{"compound": "tetragonal Pb₃Hf₂ZrO₉", "space_group": "P4/mmm", "method": "r2SCAN meta-GGA", "formation energy [eV per atom]": -2.79}
{"compound": "GaCdInO4", "space_group": "R3m", "method": "SevenNet-0 (machine-learned potential)", "formation energy [eV per atom]": -1.53}
{"compound": "Ba2PbGeF12", "space_group": "C2/m", "method": "BLYP", "formation energy [eV per atom]": -2.94}
{"compound": "trigonal Sc₅InN₆", "space_group": "P3̄m1", "method": "WC", "remark": "doubtful: it includes the strain energy of another functional's geometry", "formation energy [eV per atom]": -1.71}
{"compound": "tetragonal Eu₂RhIn₆Pb₂", "space_group": "P4/mmm", "method": "PBE+U", "formation energy [eV per atom]": -0.36}
{"compound": "orthorhombic BiSb₃SeTe₅", "space_group": "Imm2", "method": "PET-OMAD-S (machine-learned potential)", "formation energy [eV per atom]": -0.05}
{"compound": "hexagonal TiSiC₂", "space_group": "P6₃mc", "method": "r2SCAN meta-GGA", "remark": "doubtful: it includes the strain energy of another functional's geometry", "formation energy [eV per atom]": -0.24}
{"compound": "trigonal GeBi₄Te₇", "space_group": "P3̄m1", "method": "DFT (PBE)", "remark": "doubtful: it includes the strain energy of another functional's geometry", "formation energy [eV per atom]": -0.21, "measured": "formation enthalpy -231.7 kJ/mol (298 K, EMF)"}
{"compound": "cubic CuCr₂Se₄", "space_group": "Fd3̄m", "method": "DFT (PBE)", "formation energy [eV per atom]": -0.48}
{"compound": "tetragonal LaYAl₂O₆", "space_group": "P4/mmm", "method": "DFT (PBEsol)", "formation energy [eV per atom]": -3.39}
{"compound": "monoclinic Ba₂LaVO₆", "space_group": "C2/m", "method": "r2SCAN meta-GGA", "remark": "doubtful: it includes the strain energy of another functional's geometry", "formation energy [eV per atom]": -3.11}
{"compound": "Ni3Pb2S2", "space_group": "R-3m", "method": "SCAN", "remark": "doubtful: it includes the strain energy of another functional's geometry", "formation energy [eV per atom]": -0.37}
{"compound": "In2GaScSb4", "space_group": "P3m1", "method": "MACE-MPA-0+D3(BJ) (machine-learned potential)", "formation energy [eV per atom]": -0.12}
{"compound": "tetragonal Ag₂Mn₂O₃", "space_group": "P4₃2₁2", "method": "PBE+U", "formation energy [eV per atom]": -1.17}
{"compound": "tetragonal Sr₂Zr₂Ni₃O₈", "space_group": "I4/mmm", "method": "DFT (PBE)", "remark": "doubtful: it includes the strain energy of another functional's geometry", "formation energy [eV per atom]": -1.85}
{"compound": "SnHg3S3Te", "space_group": "Pmm2", "method": "DFT (PBEsol)", "formation energy [eV per atom]": -0.14}
{"compound": "Ti3W3Al2C4", "space_group": "P3m1", "method": "PET-OMat-S (machine-learned potential)", "formation energy [eV per atom]": -0.43}
{"compound": "orthorhombic TiZr₃O₈", "space_group": "Pmm2", "method": "r2SCAN+D3(BJ)", "remark": "doubtful: it includes the strain energy of another functional's geometry", "formation energy [eV per atom]": -3.60}
{"compound": "tetragonal Sc₂YAlN₄", "space_group": "P4/mmm", "method": "DFT (PBEsol)", "formation energy [eV per atom]": -1.71}
{"compound": "rhombohedral Mg₂HgZnTe₄", "space_group": "R3m", "method": "r2SCAN meta-GGA", "remark": "doubtful: it includes the strain energy of another functional's geometry", "formation energy [eV per atom]": -0.70}
{"compound": "Bi2As4SeTe8", "space_group": "Cm", "method": "PBE+D3(BJ)", "formation energy [eV per atom]": -0.09}
{"compound": "rhombohedral CuCNSe", "space_group": "R3m", "method": "r2SCAN meta-GGA", "remark": "doubtful: it includes the strain energy of another functional's geometry", "formation energy [eV per atom]": 0.24}
{"compound": "trigonal LiSi₂", "space_group": "P3̄m1", "method": "DFT (PBE)", "formation energy [eV per atom]": 0.06}
{"compound": "trigonal PdPtS₂", "space_group": "P3̄m1", "method": "DFT (PBEsol)", "formation energy [eV per atom]": -0.18}